First-principles data

Calculations on interstitial Os in diamond cubic Si in Fd-3m (charge +1, spin 1/2, about D2d symmetry, nucleus: Si with 4 Si at 2.36 to 2.40 Å and 1 Os at 2.71 Å, 2.71 Å from the atom with the most spin, mean of 4 alike) with DD-PBE0 on HSE06 geometries (remark: sensitive to the k-mesh; the isotropic part lacks core polarization) yield a ²⁹Si isotropic hf coupling (A$_{xx}$ + A$_{yy}$ + A$_{zz}$)/3 of 3.82 MHz and a ²⁹Si dipolar hyperfine coupling T (A∥ = a$_{iso}$ + 2T) of 0.41 MHz.
Calculations on a P dopant on a Si site (PSi) in β-Si$_3$N$_4$ (charge 0, spin 1/2, about C1 symmetry, nucleus: Si with 4 N at 1.73 Å, 4.9 Å from the atom with the most spin) with DD-PBE0 on HSE06 geometries (remark: this charge is never the stable one; the isotropic part lacks core polarization) yield a ²⁹Si isotropic hf coupling (A$_{xx}$ + A$_{yy}$ + A$_{zz}$)/3 of -35.0 MHz and a ²⁹Si dipolar hyperfine coupling T (A∥ = a$_{iso}$ + 2T) of -1.86 MHz.
Calculations on a vacancy–O defect pair (VSi–ON) in orthorhombic Si$_2$N$_2$O in Cmc2$_1$ (charge 0, spin 1/2, about C1 symmetry, nucleus: Si with 1 O at 1.62 Å and 3 N at 1.70 to 1.89 Å, 3.08 Å from the atom with the most spin) with hybrid DFT (HSE06) (remark: the isotropic part lacks core polarization) yield a ²⁹Si isotropic hf coupling (A$_{xx}$ + A$_{yy}$ + A$_{zz}$)/3 of -26.3 MHz and a ²⁹Si dipolar hyperfine coupling T (A∥ = a$_{iso}$ + 2T) of -3.41 MHz.
With r²SCAN on HSE06 geometries, we obtain for a silicon–germanium divacancy (VSi–VGe) in zinc-blende SiGe (an ordered alloy, charge -2, spin 1, about Cs symmetry, nucleus: Si with 3 Ge at 2.47 to 2.62 Å and 2 Si at 2.77 to 2.79 Å, 4.33 Å from the atom with the most spin) (remark: rough, as it's sensitive to the k-mesh; the isotropic part lacks core polarization) a ²⁹Si isotropic hf coupling (A$_{xx}$ + A$_{yy}$ + A$_{zz}$)/3 of -54.2 MHz and a ²⁹Si dipolar hyperfine coupling T (A∥ = a$_{iso}$ + 2T) of -0.59 MHz.
With PBEsol on HSE06 geometries, we obtain for a H–B defect pair (H$_{i}$–B$_{C}$) in 4H-SiC (4H polytype, charge -1, spin 1/2, on the quasi-cubic site of C, about Cs symmetry, nucleus: Si with 3 C at 1.89 to 1.91 Å and 1 B at 1.93 Å, 2.9 Å from the atom with the most spin, mean of 2 alike) (remark: this charge is never the stable one; the isotropic part lacks core polarization) a ²⁹Si isotropic hf coupling (A$_{xx}$ + A$_{yy}$ + A$_{zz}$)/3 of -11.7 MHz and a ²⁹Si dipolar hyperfine coupling T (A∥ = a$_{iso}$ + 2T) of -3.28 MHz.
With hybrid DFT (HSE06), we obtain for a Ga–C defect pair (GaSi–CO) in alpha-quartz SiO$_2$ in P3$_2$21 (charge 0, spin 1/2, about C1 symmetry, nucleus: Si with 3 O at 1.61 to 1.62 Å and 1 C at 1.83 Å, 1.83 Å from the atom with the most spin) (remark: the isotropic part lacks core polarization) a ²⁹Si isotropic hf coupling (A$_{xx}$ + A$_{yy}$ + A$_{zz}$)/3 of 47.7 MHz and a ²⁹Si dipolar hyperfine coupling T (A∥ = a$_{iso}$ + 2T) of -3.37 MHz.
Calculations on a vacancy–N defect pair (VO–NO) in zircon-type HfSiO$_4$ (charge 0, spin 1/2, about Cs symmetry, nucleus: Si with 4 O at 1.63 to 1.65 Å, 5.5 Å from the atom with the most spin) with hybrid DFT (HSE06) (remark: this charge is never the stable one; the isotropic part lacks core polarization) yield a ²⁹Si isotropic hf coupling (A$_{xx}$ + A$_{yy}$ + A$_{zz}$)/3 of -11.7 MHz and a ²⁹Si dipolar hyperfine coupling T (A∥ = a$_{iso}$ + 2T) of -0.51 MHz.
Calculations on a Si–Li defect pair (SiGa–LiZn) in monoclinic InGaZnO$_4$ in P2/m (Ga and Zn ordered in rows, charge +1, spin 1/2, about C1 symmetry, nucleus: Si with 4 O at 1.64 to 1.68 Å, part of the defect, 5.08 Å from the atom with the most spin) with PBEsol on HSE06 geometries (remark: the isotropic part lacks core polarization) yield a ²⁹Si isotropic hf coupling (A$_{xx}$ + A$_{yy}$ + A$_{zz}$)/3 of 0.12 MHz and a ²⁹Si dipolar hyperfine coupling T (A∥ = a$_{iso}$ + 2T) of -0.08 MHz.